{"compound": "TiAgAl2", "space_group": "Fm-3m, No. 225", "method": "GGA-PBEsol", "volume [Å³ per atom]": 15.8}
{"compound": "AgLa2Y", "space_group": "I-4m2", "method": "GGA-PBEsol", "volume [Å³ per atom]": 28.1}
{"compound": "PtSi4C4Sn", "space_group": "P3m1, No. 156", "system": "(11-20) in-plane biaxial strain of +0.5%", "method": "r²SCAN", "volume [Å³ per atom]": 12.8}
{"compound": "Fr3HBrCl", "space_group": "C2/m, No. 12", "method": "AM05", "volume [Å³ per atom]": 44.7}
{"compound": "ScNbMoGa", "space_group": "Cmm2, No. 35", "method": "MS-PBEl", "volume [Å³ per atom]": 17.7}
{"compound": "Ta2NbW3", "space_group": "Cmmm, No. 65", "method": "r2SCAN+D3(BJ)-ATM", "volume [Å³ per atom]": 16.7}
{"compound": "kesterite Ag2ZnSiSe4", "method": "r2SCAN+D3(BJ)-ATM", "volume [Å³ per atom]": 23.8}
{"compound": "RbY2TlS4", "space_group": "P-6m2, No. 187", "method": "PET-OMat-S (machine-learned potential)", "volume [Å³ per atom]": 27.1}